{"compound": "amorphous Al2O3 on β-Ga2O3(-201)", "system": "O atom (bonded to 2 Al at 1.76 to 1.86 Å and 1 Ga at 2.12 Å; 2.5 Å from the defect's centre; 1.2 Å into the amorphous Al2O3 from the interface) at interstitial H (charge -1; 1.1 Å into the amorphous Al2O3 from the interface) in a stack", "method": "r2SCAN ΔSCF on HSE06 geometries", "remark": "atoms' shifts narrowly missed their lab check; one small model of the interface; the glass has partly ordered", "O 1s chemical shift relative to the same atom in the absence of the defect [eV]": -0.93}
{"compound": "HfSiO4", "space_group": "I41/amd", "system": "P on Si's site next to a vacancy of O, charge -3, atom: O with 1 P at 1.71 Å and 2 Hf at 2.14 to 2.31 Å, 1.5 Å from the defect", "method": "r2SCAN ΔSCF", "remark": "such values missed their lab check", "change in oxygen 1s binding energy from its perfect-crystal value [eV]": -1.43, "O 1s initial-state CLS vs. defect-free bulk [eV]": -0.80, "final-state term of the O 1s CLS (referenced to the defect-free bulk) [eV]": -0.63}
{"compound": "amorphous gallium zinc oxide with an atomic Ga:Zn ratio of 1:5", "system": "O atom (neighbours Zn at 1.93 Å (which has 4 O), Zn at 1.94 Å (4 O), Zn at 1.95 Å (4 O), Zn at 1.97 Å (4 O)), quenched structure 7, no defects", "method": "LAK ΔSCF on r2SCAN geometries", "remark": "not checked against measurements; a learned potential made the glass", "EB(O 1s) − ⟨EB(O 1s, defect-free film)⟩ [eV]": -0.02}
{"compound": "4H-SiC(0001)/Al2O3 interface structure", "system": "O atom (bonded to 3 Al at 1.76 to 1.94 Å; 5.4 Å from the defect's centre; 2.9 Å into the amorphous Al2O3 from the interface at the Si face (0001) of 4H-SiC) at interstitial H (charge +1; 4.0 Å into the amorphous Al2O3 from the interface at the Si face (0001) of 4H-SiC) in a stack", "method": "PBEsol ΔSCF on HSE06 geometries", "remark": "atoms' shifts narrowly missed their lab check; one small model of the interface", "O 1s chemical shift relative to the same atom in the absence of the defect [eV]": 0.29, "initial-state part of the defect-induced O 1s BE shift (same atom, with vs. without the defect) [eV]": 0.30, "final-state (screening) contribution to the O 1s binding energy shift relative to the same atom in the defect-free structure [eV]": -0.01}
{"compound": "SiO2 on relaxed Si0.5Ge0.5(001)", "system": "O atom (bonded to 2 Si at 1.61 to 1.63 Å with an angle of 136°; 3.3 Å from the defect's centre; 1.4 Å into the amorphous SiO2 from the interface) at a Ge dangling bond (backed by two Si and one Ge) (charge 0; spin moment 1 μB; 0.9 Å into the Si0.5Ge0.5 from the interface) in a stack", "method": "r2SCAN ΔSCF on HSE06 geometries", "remark": "atoms' shifts narrowly missed their lab check; one small model of the interface; the alloy is an ordered stand-in; the mean of any spin-split line", "ΔEB(O 1s) referenced to the average line position inside the a-SiO2 layer without the defect [eV]": -0.69}
{"compound": "a-HfO2 on a-In2O3", "system": "O atom (bonded to 1 O at 1.42 Å and 2 In at 2.20 to 2.22 Å; 3.6 Å from the defect's centre; 3.1 Å into the amorphous In2O3 from the interface) at an In vacancy with added 3 H (charge +6; 3.0 Å into the amorphous In2O3 from the interface) in a stack", "method": "PBEsol ΔSCF on HSE06 geometries", "remark": "atoms' shifts narrowly missed their lab check; one small model of the interface; includes a wider rearrangement of the stack; an unsure alignment", "ΔEB(O 1s) referenced to the average line position inside the a-In2O3 layer without the defect [eV]": 2.62, "initial-state O 1s CLS vs. the mean line of the defect-free a-In2O3 interior [eV]": 2.29, "final-state relaxation component of the oxygen 1s photoemission shift from the average line inside the amorphous In2O3 before the defect is introduced [eV]": 0.33}
{"compound": "amorphous 1:1:4 indium-gallium-zinc oxide", "system": "O atom (of those within 4 Å) whose 1s level changes most at an O vacancy holding two H (charge 0)", "method": "LAK ΔSCF on r2SCAN geometries", "remark": "not checked against measurements; a learned potential made the glass; some sites include a lasting rearrangement of the glass", "average O 1s chemical shift from the mean oxygen binding energy in the defect-free film (6 sites) [eV]": 0.09, "O 1s binding energy minus its mean over O atoms in the defect-free film, lowest of 6 sites [eV]": -0.41, "XPS binding-energy shift of O 1s from the oxygen average in the defect-free film (highest value among 6 sites) [eV]": 0.62, "dispersion (1 s.d.) of oxygen 1s core-level shifts among 6 sites [eV]": 0.38}
{"compound": "amorphous HfO2 on monolayer WSe2", "system": "O atom (bonded to 4 Hf at 2.10 to 2.40 Å; 2.5 Å from the defect's centre; 3.1 Å into the amorphous HfO2 from the interface) at an O vacancy (charge 0; 4.2 Å into the amorphous HfO2 from the interface) in a stack", "method": "PBEsol ΔSCF on HSE06+D3(BJ) geometries", "remark": "atoms' shifts narrowly missed their lab check; one small model of the interface", "ΔEB(O 1s) referenced to the average line position inside the a-HfO2 layer without the defect [eV]": -0.34, "initial-state O 1s CLS vs. the mean line of the defect-free a-HfO2 interior [eV]": -0.21, "final-state relaxation component of the oxygen 1s photoemission shift from the average line inside the amorphous HfO2 before the defect is introduced [eV]": -0.13}
{"compound": "hydroxylated (-111) surface of monoclinic HfO2 with 2.3 terminal and 2.3 bridging OH groups per nm²", "system": "O atom (in C5CrO5; bonded to C, and to Hf of the surface; one of 2 alike) of the adsorbed product of the step Cr(CO)6 → Cr(CO)5* + CO, adsorbate coverage of 0.76 per nm²", "method": "PBEsol ΔSCF on r2SCAN+rVV10 geometries", "remark": "not checked against measurements; the product may have lower forms; less sure, as electrons probably drifted into a level that the hole pulls down", "ΔBE(O 1s) vs. O bonded to C in Cr(CO)6(g) [eV]": -1.40}
{"compound": "amorphous Ga-Zn oxide (Ga:Zn = 1:1)", "system": "O atom (neighbours Ga at 1.89 Å (which has 4 O), Ga at 1.89 Å (4 O), Zn at 2.09 Å (5 O), Zn at 2.16 Å (4 O)), defect-free, quenched sample 5", "method": "HSE06 ΔSCF on r2SCAN geometries", "remark": "not checked against measurements; a learned potential made the glass", "EB(O 1s) − ⟨EB(O 1s, defect-free film)⟩ [eV]": 0.48}
{"compound": "amorphous 2:1:3 indium-gallium-zinc oxide", "system": "O atom (neighbours Ga at 1.82 Å (which has 4 O), Zn at 1.99 Å (4 O), Zn at 2.04 Å (5 O), Zn at 2.23 Å (5 O)), quenched structure 5, no defects", "method": "LAK ΔSCF on r2SCAN geometries", "remark": "not checked against measurements; a learned potential made the glass", "EB(O 1s) − ⟨EB(O 1s, defect-free film)⟩ [eV]": 0.28}
{"compound": "(2×2)-O/Ru(0001) (0.25 ML, hcp hollow)", "system": "O atom (bonded to C, and to Ru of the surface; accepting an H bond from O) of intact adsorbed 2,2,6,6-tetramethyl-3,5-heptanedione (enol), adsorbate coverage of 0.57 per nm²", "method": "RPBE ΔSCF on r2SCAN+rVV10 geometries", "remark": "not checked against measurements", "core-level O 1s binding-energy shift (relative to O bonded to C in gaseous Hthd, after adding the adsorbate-free surface's work function) [eV]": -0.65}
{"compound": "amorphous gallium zinc oxide with an atomic Ga:Zn ratio of 1:2", "system": "O atom (of those within 4 Å) whose 1s level changes most at interstitial H (charge -1)", "method": "LAK ΔSCF on r2SCAN geometries", "remark": "not checked against measurements; a learned potential made the glass; without the cell's charged background, about 0.2 eV higher per unit of positive charge; some sites include a lasting rearrangement of the glass; most sites probably have a lower form", "average O 1s chemical shift from the mean oxygen binding energy in the defect-free film (29 sites) [eV]": -0.29, "O 1s binding energy minus its mean over O atoms in the defect-free film, lowest of 29 sites [eV]": -1.31, "XPS binding-energy shift of O 1s from the oxygen average in the defect-free film (highest value among 29 sites) [eV]": 0.60, "O 1s core-level binding energy shift relative to the O average in the defect-free film, averaged over the 6 sites bonded to 2 Ga and 1 Zn [eV]": -0.20, "O 1s core-level binding energy shift relative to the O average in the defect-free film, averaged over the 8 sites bonded to 1 Ga and 2 Zn [eV]": -0.38, "O 1s core-level binding energy shift relative to the O average in the defect-free film, averaged over the 6 sites bonded to 1 Ga and 3 Zn [eV]": -0.10}
{"compound": "amorphous indium zinc oxide with an atomic In:Zn ratio of 1:2", "system": "random atom, pristine", "method": "LAK ΔSCF on r2SCAN geometries", "remark": "not checked against measurements; a learned potential made the glass", "average O 1s chemical shift from the mean oxygen binding energy in the defect-free film (56 sites) [eV]": -0.01, "O 1s binding energy minus its mean over O atoms in the defect-free film, lowest of 56 sites [eV]": -0.86, "XPS binding-energy shift of O 1s from the oxygen average in the defect-free film (highest value among 56 sites) [eV]": 0.48, "dispersion (1 s.d.) of oxygen 1s core-level shifts among 56 sites [eV]": 0.28, "O 1s core-level binding energy shift relative to the O average in the defect-free film, averaged over the 4 sites bonded to 2 In and 1 Zn [eV]": -0.15, "O 1s core-level binding energy shift relative to the O average in the defect-free film, averaged over the 17 sites bonded to 2 In and 2 Zn [eV]": -0.08}
{"compound": "bare Rh(111) surface", "system": "O atom (bonded to H and Si, and to Rh of the surface) of intact adsorbed SiMe3(OH), adsorbate coverage of 1.01 per nm²", "method": "PBEsol ΔSCF on r2SCAN+rVV10 geometries", "remark": "not checked against measurements", "core-level O 1s binding-energy shift (relative to O bonded to H and Si in gaseous SiMe3(OH), after adding the adsorbate-free surface's work function) [eV]": -0.63}
{"compound": "amorphous indium zinc oxide with an atomic In:Zn ratio of 5:1", "system": "O atom (neighbours In at 2.08 Å (which has 6 O), In at 2.17 Å (6 O), In at 2.28 Å (5 O), In at 2.29 Å (6 O)), quenched structure 7, no defects", "method": "HSE06 ΔSCF on r2SCAN geometries", "remark": "not checked against measurements; a learned potential made the glass", "EB(O 1s) − ⟨EB(O 1s, defect-free film)⟩ [eV]": 0.12}
{"compound": "amorphous indium gallium oxide with an atomic In:Ga ratio of 1:1", "system": "O atom (neighbours Ga at 1.85 Å (which has 5 O), Ga at 1.90 Å (6 O), Ga at 1.95 Å (5 O); 3.39 Å from the defect) at an O vacancy holding one H (charge +1; as H on metal; the missing O was bonded to 1 In and 2 Ga; nearest metals Ga at 1.9 Å, In at 2.3 Å, Ga at 2.8 Å, In at 3.5 Å and In at 3.6 Å)", "method": "HSE06 ΔSCF on r2SCAN geometries", "remark": "not checked against measurements; a learned potential made the glass; without the cell's charged background, about 0.2 eV higher per unit of positive charge", "EB(O 1s) − ⟨EB(O 1s, defect-free film)⟩ [eV]": -0.59}
{"compound": "amorphous In-Ga-Zn oxide (In:Ga:Zn = 2:1:2)", "system": "O atom (of those within 4 Å) whose 1s level changes most at an O vacancy (charge +2)", "method": "r2SCAN ΔSCF", "remark": "not checked against measurements; a learned potential made the glass; without the cell's charged background, about 0.2 eV higher per unit of positive charge; some sites include a lasting rearrangement of the glass", "O 1s core-level binding energy shift relative to the O average in the defect-free film, averaged over the 3 sites bonded to 3 In and 1 Zn [eV]": 0.52, "O 1s core-level shift (CLS) averaged over the 4 sites with 1 In, 1 Ga and 1 Zn as bonded neighbours, referenced to the mean O binding energy in the defect-free film [eV]": 0.80}
{"compound": "amorphous Si2N2O with 1.7 NH2, 3.4 OH and 3.4 NH per nm²", "system": "O atom (bonded to C, and to Si of the surface; accepting an H bond from O) of intact adsorbed acetone, coverage 0.85 per nm²", "method": "r2SCAN ΔSCF on r2SCAN+rVV10 geometries", "remark": "not checked against measurements; one small patch, and a learned potential made the glass; the surface is metastable, as it has a lower form", "core-level O 1s binding-energy shift (relative to O bonded to C in gaseous acetone) [eV]": -0.91, "initial-state part of the O 1s shift (relative to O bonded to C in gaseous acetone) [eV]": 0.57, "final-state (screening) part of the O 1s shift (relative to O bonded to C in gaseous acetone) [eV]": -1.48}
{"compound": "rhombohedral AlLaO3", "space_group": "R-3c, No. 167", "system": "Si_Al-V_La pair, charge -2, atom: O with 2 Al at 1.85 to 1.86 Å and 3 La at 2.59 to 2.67 Å, 2.7 Å from the defect", "method": "HSE06 ΔSCF on r2SCAN geometries", "remark": "such values missed their lab check", "change in oxygen 1s binding energy from its perfect-crystal value [eV]": -0.49}
{"compound": "amorphous Al2O3 on amorphous InGaZnO4", "system": "O atom (bonded to 1 Ga at 1.81 Å, 1 Zn at 1.91 Å and 1 In at 2.21 Å; 5.6 Å from the defect's centre; 1.7 Å into the amorphous InGaZnO4 from the interface) at an O vacancy with added 2 H (charge +4; 1.9 Å into the amorphous InGaZnO4 from the interface) in a stack", "method": "r2SCAN ΔSCF on HSE06 geometries", "remark": "atoms' shifts narrowly missed their lab check; one small model of the interface; includes a wider rearrangement of the stack; atoms move off their sites; the passivant doesn't stay bonded at the defect", "ΔEB(O 1s) referenced to the average line position inside the a-InGaZnO4 layer without the defect [eV]": 0.38}
{"compound": "bare Ir(111) surface", "system": "O atom (in C2CoNO3; bonded to N) of reacted Co(CO)3(NO) (split into C2CoNO3 (on Ir) and CO (on Ir)), adsorbate coverage of 0.98 per nm²", "method": "r2SCAN ΔSCF on r2SCAN+rVV10 geometries", "remark": "not checked against measurements; other products may be lower", "ΔBE(O 1s) vs. O bonded to N in Co(CO)3(NO)(g) (adsorbate-free surface work function Φ added) [eV]": -3.39, "O 1s BE shift, initial-state part (adsorbate-free surface WF added, reference: O bonded to N in gas-phase Co(CO)3(NO)) [eV]": -0.47, "electronic relaxation part of the work-function-corrected oxygen 1s XPS shift vs. O attached to N in Co(CO)3(NO) vapour (Φ of the adsorbate-free surface added) [eV]": -2.92}
{"compound": "amorphous La2O3 on amorphous HfO2", "system": "O atom (bonded to 4 La at 2.37 to 2.52 Å; 2.7 Å from the defect's centre; 3.1 Å into the amorphous La2O3 from the interface) at an O vacancy (charge +1; spin moment 1 μB; 3.5 Å into the amorphous La2O3 from the interface) in a stack", "method": "r2SCAN ΔSCF on HSE06 geometries", "remark": "atoms' shifts narrowly missed their lab check; one small model of the interface; the mean of any spin-split line", "O 1s chemical shift relative to the same atom in the absence of the defect [eV]": 0.05}
{"compound": "a-SiO2 on a-InGaZnO4", "system": "O atom (bonded to 1 H at 1.02 Å, 1 Si at 1.67 Å and 1 In at 2.20 Å; bonded to the added H; 1.7 Å into the amorphous SiO2 from the interface) at an O vacancy with added H (charge +1; 1.3 Å into the amorphous SiO2 from the interface) in a stack", "method": "r2SCAN ΔSCF on HSE06 geometries", "remark": "atoms' shifts narrowly missed their lab check; one small model of the interface; includes a wider rearrangement of the stack; atoms move off their sites; the passivant doesn't stay bonded at the defect; a lower structure may be missing; includes this model's interface dipole", "ΔEB(O 1s) referenced to the average line position inside the a-InGaZnO4 layer without the defect [eV]": 2.48}